Computed values

the reaction Al(Me-amd)Cl* → Al(Me-amd)* + Cl* on Al-terminated θ-CuAl2(001), Me-amd: N,N'-dimethylacetamidinate; r2SCAN+rVV10//rev-vdW-DF2 (remark: the same calculation in rev-vdW-DF2 missed its lab check); activation energy from the adsorbed reactant 0.79 eV
a-SiO2 (4.1 OH/nm²), reaction O-H* + AlMe2(OiPr) → O-AlMe2* + iPrOH (AlMe2(OiPr) = isopropoxodimethylaluminium) at a full inhibitor layer of bis(dimethylamino)dimethylsilane (bound by SiMe2(NMe2)2 + H* → SiC4H12N* + C2H7N; 2.1 per nm²), less one molecule per cell,, lateral cell area 1.45 nm², under 10 Pa of gas; transition-state theory on rev-vdW-DF2//r2SCAN+rVV10 (remark: not checked against measurements; one patch of a glass that a learned potential made; the reference layer relaxed to a lower form; the slab has a lower form; with estimated vibrations); base-10 logarithm of the per-site net rate in s⁻¹ at 150 °C, assuming no competing reactions 2.8; base-10 logarithm of the per-site net rate in s⁻¹ at 250 °C, assuming no competing reactions 3.4; base-10 logarithm of the per-site net rate in s⁻¹ at 350 °C, assuming no competing reactions 2.9
12.5 cat% Ge-doped t-ZrO2 (P42/nmc) with dopants filling, one after another, neighboring cation layers normal to the polar-phase a axis, supercell of Zr28Ge4O64, σ_ij = 0 for all components; r²SCAN (remark: not checked against measurements); calculated energy band gap (counting any defect levels) 4.42 eV
a-InGaZnO4 (low density, 5.53 g/cc), O atom (bonded to 1 In, 1 Ga and 1 Zn; to 2 In, 1 Ga and 1 Zn without the defect; 2.40 Å from the defect) at an O vacancy holding one H (charge -1; as H on metal; the missing O was bonded to 1 In and 2 Zn; nearest metals Zn at 1.2 Å, In at 1.9 Å, Zn at 2.1 Å, Ga at 3.1 Å and Zn at 3.7 Å); LAK on r2SCAN geometries (remark: such values missed their lab check; a learned potential made the glass; metals trap two of the electrons, and in HSE06 such forms are almost never as stable as charge +1; includes a lasting rearrangement of the glass); ¹⁷O QCC (C_Q) 4.21 MHz
sulfur at the coincidence-lattice interface between the (111) face of Ir and the (001) face of TiN, ground-state solute site, one solute per 1.02 nm² of interface, lattice-matched at 16:11 surface cells with a 4.3° twist, TiN strained by 3.6% and 0.3%; r²SCAN (remark: an idealized interface, with no sites tried inside the TiN); nearest Ir neighbour distance from the S solute 2.30 Å; nearest Ti neighbour distance from the S solute 2.59 Å; nearest N neighbour distance from the S solute 2.82 Å; Q_Bader(S solute) -0.38 e; site volume of the S solute from Voronoi tessellation 14.7 Å^3
bare (110)-oriented tungsten surface, surface W atom (bonded to 10 W, and to Cl of the adsorbate; level with the adsorbate-free surface's top heavy atom; one of 3 alike) beside the adsorbed product of the step SiH2Cl2 → SiH2Cl* + Cl*, surface coverage 0.88 nm⁻²; RPBE ΔSCF on r2SCAN+rVV10 geometries (remark: its lab check passed, but had no case like this; the product may have lower forms); binding energy of the W 4f7/2 photoemission line (zero at the Fermi level, calibrated using one measured line) 31.26 eV; W 4f7/2 CLS relative to the substrate component -0.13 eV
decomposition SiClI3* → SiI3* + Cl* over Ni-terminated δ-Ni2Si(100), indexed with b < a < c; harmonic transition-state theory on rev-vdW-DF2 (remark: this method missed its lab check on barriers; DFT didn't follow the whole path); log10 k_fwd (s⁻¹) at 200 °C 11.0; log10 k_fwd (s⁻¹) at 300 °C 11.2; log10 k_fwd (s⁻¹) at 400 °C 11.3; base-10 logarithm of the per-site reverse rate constant in s⁻¹ at 300 °C and unit coverages -1.7; log10 of the reaction probability per incident gas molecule at 300 °C 0.0
one Pd atom on free-standing graphene with a four-atom hole (one C and its three neighbours); r2SCAN+rVV10 (remark: not checked against measurements; the atom falls into the opening, which then holds it; a hop in from further out wasn't calculated; leaving the opening costs more); cross-layer diffusion barrier starting at the landing site 0.00 eV
breaking of the Si-O bond in a cluster model of SiO2, Si(OH)3-OSi(OH)3, on reaction with H3PO4 in the aqueous phase, associative attack at 1 molar etchant, with 3 more water molecules included explicitly; ωB97M-V/SMD//B3LYP-D4 (remark: this method missed its lab check; in ωB97M-V/SMD it lies below a neighboring minimum, so is no barrier from that side); ΔG‡(TS1) vs. separated reactants (Si–O formation, 25 °C) 54.5 kJ mol⁻¹; Gibbs free energy of the second transition state (H transfer) relative to the separated reactants at 25 °C 69.8 kJ mol⁻¹; ΔG(TS3, Si–O cleavage) vs. separated reactants at 25 °C 71.6 kJ mol⁻¹
Si on Mo's site in free-standing monolayer MoSi2N4; rev-vdW-DF2 (remark: such values missed their lab check); (+1/0) defect level above the top of the valence band -0.12 eV; (+1/0) defect level below the bottom of the conduction band 1.89 eV; absolute (+1/0) transition level (vacuum level = 0) -5.70 eV; (0/-1) defect level above the top of the valence band 0.57 eV; (0/-1) defect level below the bottom of the conduction band 1.19 eV; absolute (0/-1) transition level (vacuum level = 0) -5.01 eV
InPt4La in F-43m, #216, after r2SCAN structural relaxation; PBEsol; product of bulk resistivity and electron mean free path, ρ₀λ, for constant mean free path 19.0 ×10⁻¹⁶ Ω m²
gas-phase reaction Ir(iPr-amd)(CO)2 → Ir(CO)2 + iPr-amd, iPr-amd: N,N'-diisopropylacetamidinato; ωB97M-V//PBE0-D3(BJ) (remark: not checked against measurements; unsure, as CCSD(T) disagrees; spin-orbit coupling is treated only roughly); bond dissociation enthalpy at 298 K 413.6 kJ mol⁻¹; Gibbs free energy of reaction at 298 K and 1 bar 358 kJ mol⁻¹; Gibbs free energy of reaction at 500 K and 1 bar 318 kJ mol⁻¹; Gibbs free energy of reaction at 700 K and 1 bar 278 kJ mol⁻¹
Cu substituting for W at the tetragonal WSi2(110)/Ti-terminated TiN(111) coincidence interface, 0.71 nm² of interface per solute atom, surface cell ratio 4:9, relative rotation 0.2°, residual TiN strain 1.2% / 0.4%; r²SCAN (remark: this method missed its lab check; an idealized interface, with no sites tried inside the TiN; the conductor would break within itself first); solute-induced change in the work of separation per solute atom in the Rice-Wang model, solute on the TiN side after fracture (negative = embrittling) 0.73 eV; change in Griffith work of interfacial separation due to the solute, per unit area, solute on the TiN free surface after cleavage 0.16 J m-2
F⁻-induced Si–Sn bond scission in the SiGeSn model cluster Si(OH)3-SnH3 in water, associative attack at 1 molar etchant, with 3 more water molecules included explicitly; ωB97M-V/C-PCM//B3LYP-D4 (remark: this method missed its lab check; in ωB97M-V/SMD it lies below a neighboring minimum, so is no barrier from that side); ΔG of TS2 vs. separated reactants (Si–Sn cleavage, 25 °C) -2.6 kJ mol⁻¹
silicon in P63/mmc, #194, Si-site B substitution at the I3 (T2) fault lying in the (0001) plane, net charge -1, measured from its energy on the bulk site; PBEsol on rescaled r2SCAN geometries (VASP) (remark: not checked against measurements); site energy at 1.2 Å from the fault center (hexagonal stacking) -0.014 eV; site energy ΔE in a cubic (ABC) stacking environment, 2.0 Å from the central plane of the planar defect -0.043 eV; site energy ΔE in a cubic (ABC) stacking environment, 4.3 Å from the central plane of the planar defect -0.043 eV
wurtzite GaN in P63mc, vacancy on N's site, charge +3, no free-carrier scattering, 1e20 defects/cm³, averaged over directions; r2SCAN + T-matrix and Boltzmann transport (remark: this method missed its lab check on dopants that give free carriers; the defect's scattering is probably a little low; a lower structure may have been missed; this charge state may not be the stable one); relative lowering of the 300 K lattice thermal conductivity 61 %; increase in thermal resistivity at 300 K 6.5 m K/kW
bcc Mo symmetric tilt Σ9 (114)/[1-10] GB with H solute, 0.84 nm² per solute atom; RPBE (remark: only its sign in r2SCAN was checked against measurements); ΔW_sep per solute atom (Rice-Wang), solute at the most stable site of either fracture surface, negative for embrittlement -0.56 eV
β-gallium oxide in C2/m, #12, C-vacancy pair (CO–VO), charge +2, at a 3-fold site of O and a 4-fold site of O, C1 symmetry, local vibrational mode: the only one; r²SCAN (remark: the structure may be metastable in r2SCAN; may lie within the host's longitudinal optical band); fraction of the mode's kinetic energy localized on the defect's C atom 0.86; fraction of the mode's kinetic energy on a Ga atom 1.95 Å from the defect's C atom 0.03; mode kinetic energy fraction on O at 1.57 Å from the defect's C 0.03
second transition state in the aqueous oxidation of the Si-H bond of Si(OH)2F-H by peracetic acid, 3 further explicit waters, etchant at 1 mol/L, multistep oxidation; at this point: H-O forms, Si-H breaks and O-O breaks; B3LYP-D4/C-PCM; Si–H distance to the leaving group 1.561 Å; magnitude of the imaginary frequency ν‡ 627 cm-1
Ti substituting for Ni at the (110) twin boundary in MnP-type NiSi, substituting for Ni 2.7 Å from the boundary plane, one solute atom per 0.68 nm²; r²SCAN (remark: not checked against measurements); energy change on moving the solute from a substitutional site in bulk NiSi to the segregation site -0.38 eV
single Cu adatom on bare wurtzite ZnO(10-10), no reaction with the surface; PBEsol (remark: the same calculation in r2SCAN+rVV10 missed its lab check); adsorption energy relative to the isolated gas-phase atom (positive = exothermic) 1.92 eV
substitutional nitrogen impurity (N_O) in an amorphous oxide of In and Zn in the atomic ratio 1:3, Fermi level at the CB minimum, reservoirs ½N2 and ½O2; HSE06 (remark: a learned potential made the glass; not checked against measurements, and a related check on crystals missed); SD of E_form over sites (charge state +1) 0.53 eV; SD of E_form over sites (charge state -1) 0.24 eV
isolated neutral Mn–Rh diatomic system, energy: CM frame, scattering: classical, potential: repulsive part, state: lowest found; scalar-relativistic CCSD(T) (remark: not checked against measurements; less sure, as one determinant describes the pair poorly); σ_MT(E = 100 eV) 3.69 Å²; σ_MT(E = 300 eV) 2.39 Å²; σ_MT(E = 1000 eV) 1.36 Å²; σ_MT(E = 3000 eV) 0.728 Å²
amorphous InZnO_x (In/Zn = 1/1), O atom (neighbours Zn at 1.94 Å (which has 4 O), In at 2.05 Å (5 O), Zn at 2.16 Å (4 O), In at 2.23 Å (6 O); 2.89 Å from the defect) at an O vacancy holding one H (charge +1; as H on metal; the missing O was bonded to 1 In and 3 Zn; nearest metals Zn at 1.9 Å, Zn at 2.0 Å, Zn at 2.2 Å, In at 2.4 Å and Zn at 3.0 Å); r²SCAN (remark: not checked against measurements; a learned potential made the glass; without the cell's charged background, about 0.2 eV higher per unit of positive charge; with the core hole its sign may differ); initial-state O 1s core-level binding energy shift relative to the O average in the defect-free film -0.16 eV; change in the atom's initial-state O 1s binding energy on introducing the defect 0.62 eV
gas-phase reaction NiCl2 + SiH4 → NiHCl + SiH3Cl; transition-state theory on ωB97M(2)//PBE0-D3(BJ) (remark: not checked against measurements; the saddle lies below the separated products; the program warned about an electronic state; oxidative addition wasn't searched); log10 of the rate per molecule in s⁻¹ at a co-reactant partial pressure of 100 Pa and 200 °C -1.8; log10 of the rate per molecule in s⁻¹ at a co-reactant partial pressure of 100 Pa and 300 °C -0.7; log10 of the rate per molecule in s⁻¹ at a co-reactant partial pressure of 100 Pa and 400 °C 0.1
Al7InN8 in Cm, #8, Hf-on-In substitution (HfIn), ordered phase of the alloy; r²SCAN; nearest-neighbor Hf-N distance (charge state +1) 2.01 Å; hafnium displacement from the lattice site in the +1 charge state 0.05 Å
amorphous 2:1:1 indium-gallium-zinc oxide, O atom (bonded to 4 In; 3.06 Å from the defect) at an O vacancy (charge 0; the missing O was bonded to 3 In; nearest metals In at 1.7 Å, In at 1.9 Å, In at 2.3 Å, In at 3.1 Å and Ga at 3.3 Å); HSE06 on r2SCAN geometries (remark: such values missed their lab check; a learned potential made the glass); ¹⁷O QCC (C_Q) 3.07 MHz
amorphous 1:1:4 indium-gallium-zinc oxide, O atom (bonded to 3 In and 1 Zn; 3.82 Å from the defect) at interstitial H (charge +1; as a hydroxyl; nearest metals Zn at 2.5 Å, Zn at 2.5 Å, In at 2.6 Å, Zn at 2.7 Å and In at 2.7 Å); LAK on r2SCAN geometries (remark: such values missed their lab check; a learned potential made the glass; includes a lasting rearrangement of the glass); ¹⁷O QCC (C_Q) 2.35 MHz
wurtzite Al0.67Sc0.33N with 4.17% Lu on the cation sublattice, zero pressure, one Al30Sc16Lu2N48 SQS; HSE06 (remark: not checked against measurements); unit-cell edge length a 3.293 Å; c lattice parameter 4.997 Å
Cl atom loss from gaseous MoH2Cl to form MoH2; ωB97M-V//ωB97X-D3(BJ) (remark: not checked against measurements); energy required to break the bond at T = 0 K 3.98 eV
the gas-phase dissociative ionization e⁻ + AlMe(NH3) → Al(NH3) + CH3⁺ + 2 e⁻; PBE0-D3(BJ)//ωB97X-D3(BJ) (remark: not checked against measurements; a structure keeps a stray imaginary mode); thermochemical threshold at 0 K 12.82 eV
single titanium solute atom on a substitutional site 2.2 Å below the (111) surface of iridium; BEEF-vdW on rescaled rev-vdW-DF2 geometries (remark: the same calculation in rev-vdW-DF2 missed its lab check on pure metals); E_f(Ti_Ir) with respect to solid Ti and Ir -3.26 eV; ΔE_seg (this site minus the equivalent site at 4.4 Å depth) -0.65 eV